orthorhombic Pt3V2S8 (#55) by r²SCAN -> effective mass of electrons along the crystallographic c axis 0.30 m0, b-axis electron effective mass 5.0 m0, electron effective mass along the a axis 7.0 m0
rhombohedral Li4Y3UTe8 (#166) by r²SCAN+rVV10 -> in-plane (ab) electron effective mass 0.39 m0, effective mass of electrons along the crystallographic c axis 0.53 m0
monoclinic Rb3Sm2YTe6 (#12) by r²SCAN+rVV10 -> electron effective mass along the a axis 0.43 m0, b-axis electron effective mass 0.43 m0, conduction-band effective mass normal to the (001) plane 0.72 m0
tetragonal TiVO4 (#109) by r²SCAN+U -> in-plane (ab) electron effective mass 2.0 m0, effective mass of electrons along the crystallographic c axis 6.1 m0
orthorhombic SrGa2S4 (#70) by r²SCAN -> effective mass of electrons along the crystallographic c axis 0.47 m0, electron effective mass along the a axis 0.67 m0, b-axis electron effective mass 2.0 m0
tetragonal Sr3In2F12 (#127) by r²SCAN -> in-plane (ab) electron effective mass 0.58 m0, effective mass of electrons along the crystallographic c axis 0.60 m0
monoclinic CeTiO3Br (#12) by r²SCAN+U -> b-axis electron effective mass 5.3 m0, electron effective mass along the a axis 12 m0
orthorhombic SrYAgTe2S (#63) by r²SCAN+rVV10 -> electron effective mass along the a axis 0.34 m0, b-axis electron effective mass 0.63 m0, effective mass of electrons along the crystallographic c axis 0.93 m0
LiScBr4 (P2/m) by r²SCAN+rVV10 -> b-axis electron effective mass 0.55 m0
tetragonal Na5TbMo4O16 (#88) by r²SCAN -> in-plane (ab) electron effective mass 4.0 m0, effective mass of electrons along the crystallographic c axis 7.6 m0
triclinic C7H7N3OS (#2) by r²SCAN+rVV10 -> effective electron mass at 5° to the a direction 1.4 m0, b-axis electron effective mass 21 m0
monoclinic Ca3Ga2P4 (#15) by r²SCAN -> b-axis electron effective mass 0.59 m0, effective electron mass at 3° to the a direction 0.59 m0, effective mass of electrons at an angle of 3° to the normal of the ab plane 1.1 m0
monoclinic Ag2PbSnF8 (#10) by r²SCAN -> effective mass of electrons at an angle of 7° to the normal of the ab plane 0.65 m0, effective electron mass at 7° to the a direction 0.93 m0, b-axis electron effective mass 1.8 m0
NaAg2CuCl6 (P1) by r²SCAN -> electron m* at 9° relative to [11−1] 1.1 m0, electron m* at 6° relative to [1−11] 7.7 m0, electron m* at 22° relative to [011] 14 m0
orthorhombic Cu2GeTeS2 (#44) by r²SCAN -> electron effective mass along the a axis 0.18 m0, effective mass of electrons along the crystallographic c axis 0.38 m0, b-axis electron effective mass 0.46 m0
C16H14BrNO4 (P21) by r²SCAN+rVV10 -> b-axis electron effective mass 3.3 m0
monoclinic TlMnO3 (#15) by r²SCAN+U -> effective mass of electrons at an angle of 11° to the normal of the (100) plane 0.31 m0, electron effective mass perpendicular to that direction 0.53 m0
monoclinic Pa2S5 (#15) by r²SCAN -> electron m* at 22° relative to [101] 4.0 m0, electron m* at 17° relative to [10−1] 7.1 m0, b-axis electron effective mass 9.8 m0
monoclinic Sr7Pd4O15 (#7) by r²SCAN -> effective mass of electrons along the crystallographic c axis 3.8 m0, b-axis electron effective mass 4.8 m0
monoclinic Li6Y(BO3)3 (#14) by r²SCAN -> electron m* at 8° relative to [10−1] 0.53 m0, electron m* at 3° relative to [101] 0.78 m0, b-axis electron effective mass 0.95 m0
tetragonal Cu6NbVSe8 (#111) by r²SCAN -> in-plane (ab) electron effective mass 1.8 m0, effective mass of electrons along the crystallographic c axis 7.3 m0
monoclinic CaPb2SnSe4 (#10) by r²SCAN+rVV10 -> b-axis electron effective mass 0.095 m0, effective mass of electrons in the [101] direction 0.12 m0, effective mass of electrons in the [10−1] direction 0.59 m0
monoclinic MgHgS2 (#8) by r²SCAN -> effective mass of electrons at an angle of 19° to the normal of the (100) plane 0.18 m0, b-axis electron effective mass 0.19 m0, electron effective mass along a direction 19° from [001] 0.22 m0
α-hexacelsian (BaAl2Si2O8) by r²SCAN -> in-plane (ab) electron effective mass 0.50 m0, effective mass of electrons along the crystallographic c axis 0.52 m0